Simulation summary

InPd<sub>2</sub>Zn (space group P4/mmm), point defect Si<sub>In</sub>, 1 in 8
functional: DFT-r2SCAN
density of states within about 0.4 eV of the Fermi energy: 0.330 states/eV per atom

Nb<sub>3</sub>W<sub>2</sub> (space group C2/m)
functional: DFT-HSE06
density of states within about 0.4 eV of the Fermi energy: 0.724 states/eV per atom

MgIr2In (space group P4/mmm)
functional: v2-sregTM
density of states within about 0.4 eV of the Fermi energy: 0.334 states/eV per atom

VIr3 (space group Pm-3m)
functional: r2SCAN+SOC
density of states within about 0.4 eV of the Fermi energy: 0.612 states/eV per atom

N<sub>4</sub>TiV<sub>2</sub>Zr (space group R3m), point defect O<sub>N</sub> (site 4 of 8), 12.5% O
functional: DFT-HSE06
density of states within about 0.4 eV of the Fermi energy: 0.405 states/eV per atom

S<sub>5</sub>Se<sub>3</sub>V<sub>2</sub>W<sub>2</sub> (space group P3m1), point defect F<sub>i</sub><sup>0</sup>, 36-atom cell
functional: r2SCAN+D3(BJ)
density of states within about 0.4 eV of the Fermi energy: 0.195 states/eV per atom
spin polarization near the Fermi level: -44.81 %
total magnetization of the cell: 4.403 μB
largest local spin magnetic moment μ<sub>spin</sub>: 0.965 μB

Ca<sub>3</sub>Ga<sub>3</sub>Ge<sub>2</sub>Rh (space group P-62m), point defect v<sub>Ge</sub><sup>0</sup>, 27-atom cell
functional: TASK
density of states within about 0.4 eV of the Fermi energy: 0.409 states/eV per atom

Co<sub>2</sub>Si<sub>2</sub>Zr (space group I4/mmm), point defect Pb<sub>Si</sub>, 1 in 10
functional: r2SCAN-L
density of states within about 0.4 eV of the Fermi energy: 0.620 states/eV per atom

CoHfInRh (space group I-4m2), point defect Pd<sub>Rh</sub>, 1 in 8
functional: DFT-PBEsol
density of states within about 0.4 eV of the Fermi energy: 0.579 states/eV per atom
spin polarization near the Fermi level: 0.71 %
total magnetization of the cell: 0.372 μB
largest local spin magnetic moment μ<sub>spin</sub>: 1.052 μB

IrNiSr<sub>2</sub> (space group R3m), point defect Rh<sub>Ir</sub>, 1 in 7
functional: DFT-r2SCAN
density of states within about 0.4 eV of the Fermi energy: 1.141 states/eV per atom

AsLa<sub>8</sub>Si<sub>5</sub> (space group I-4), point defect As<sub>Si</sub><sup>0</sup> (site 1 of 2), 28-atom cell
functional: r2SCAN+SOC
density of states within about 0.4 eV of the Fermi energy: 0.664 states/eV per atom

Ge<sub>3</sub>Y<sub>5</sub> (space group Fmmm), point defect H<sub>i</sub><sup>0</sup>, 32-atom cell
functional: DFT-PBEsol
density of states within about 0.4 eV of the Fermi energy: 0.980 states/eV per atom